Formula  Symmetry  Case  Functional  Work function [eV]
Si2Se  #63  (0 1 0) surface, outermost layer Se, subsurface Si  r²SCAN+rVV10  4.75
thorium heptaphosphide (ThP7)  #19  (0 0 1) surface, outermost layer a half layer of P, subsurface 2 P  r2SCAN meta-GGA  5.17
CuWTi  #129  (0 0 1) surface, outermost layer Cu, subsurface Cu  r2SCAN meta-GGA  3.72
Sn3AuBa  #107  (0 0 1) surface, outermost layer Ba, subsurface Sn  r2SCAN meta-GGA  2.02
NbSb2  C2/m  (001) surface, ending in Sb over Nb  r2SCAN meta-GGA  4.82
Sc5S6  #12  (1 0 -1) surface, outermost layer Sc5S6, subsurface Sc5S6  r2SCAN meta-GGA  3.19
Pt5Pa  #216  (1 0 0) surface, outermost layer Pt, subsurface 2 Pt  r2SCAN meta-GGA  5.38
L12 Pt3Ni  -  (1 1 0) surface, outermost layer a half layer of NiPt, subsurface 2 Pt  r2SCAN meta-GGA  5.07
Co6MgP4  #187  (20-21) surface, outermost layer CoP, subsurface Co  r2SCAN meta-GGA  4.59
Ca5Au3  I4/mcm  (110) surface, ending in Ca4Au2 over Au  r2SCAN meta-GGA  2.99
L21 SnPd2Y  -  (1 1 1) surface, outermost layer a half layer of Sn, subsurface Pd  r2SCAN meta-GGA  4.49
Sn3Pr5  #193  (10-11) surface, outermost layer Sn, subsurface a half layer of Pr and Pr  r2SCAN meta-GGA  3.45
RhAsO4  #109  (1 0 0) surface, outermost layer O, subsurface RhAsO2  r2SCAN meta-GGA  6.48
Al12Mo  #204  (2 1 1) surface, outermost layer Al, subsurface Al, Al and Al  r2SCAN meta-GGA  4.29
Cr2ThGe2  #139  (1 0 1) surface, outermost layer Ge, subsurface Cr  r2SCAN meta-GGA  4.69
Ag2K3F7  #68  (0 1 0) surface, outermost layer F, subsurface K  r2SCAN meta-GGA  4.87
CuZr5S10  P1  (01-1) surface, ending in 5 S over 5 Zr, 5 S and Cu  r2SCAN meta-GGA  5.22
Al2BaGe2  #139  (1 0 1) surface, outermost layer Ge, subsurface Al  r2SCAN meta-GGA  4.23
stannite-type CFTSe  -  (1 1 0) surface, outermost layer FeSnSe2, subsurface Se  r2SCAN meta-GGA  5.32
Al16Rh7Sc6  #225  (1 1 1) surface, outermost layer 3 Sc, subsurface 3 Al  r2SCAN meta-GGA  3.47
Bi4Ag4Ba3  #71  (0 0 1) surface, outermost layer a half layer of Ba, subsurface 2 Ag  r²SCAN+rVV10  2.82
CoScGe  #62  (0 0 1) surface, outermost layer Sc, subsurface Ge  r2SCAN meta-GGA  2.96
Rh6Sn5B2  P-62m  (10-10) surface, ending in Sn over Sn and 2 Rh  r2SCAN meta-GGA  4.60
Ti7AlN8  #225  (3 1 1) surface, outermost layer a half layer of N, subsurface 4 Ti  r2SCAN meta-GGA  3.89
Y5Ge6  #65  (0 0 1) surface, outermost layer Y3Ge2, subsurface Y2Ge4  r2SCAN meta-GGA  3.71
La6SbP2Se3  #12  (0 0 1) surface, outermost layer a half layer of Sb, subsurface La  r²SCAN+rVV10  3.56
Zn2AgCu  #123  (1 0 0) surface, outermost layer a half layer of Zn, subsurface CuAg  r2SCAN meta-GGA  4.28
AuYGe  #186  (0001) surface, outermost layer a half layer of Y, subsurface Ge  r2SCAN meta-GGA  2.50
L12 IrMn3  -  (1 0 0) surface, outermost layer 2 Mn, subsurface MnIr  r2SCAN meta-GGA  4.29
SnZnSbAs  #160  (10-11) surface, outermost layer Zn, subsurface As  r²SCAN+rVV10  4.41
ReNbSi  #46  (1 0 1) surface, outermost layer ReSi, subsurface NbRe  r2SCAN meta-GGA  4.72
AlZn3Pt4  #139  (1 0 1) surface, outermost layer a half layer of Zn, subsurface Pt, Zn, Pt and Al  r2SCAN meta-GGA  4.66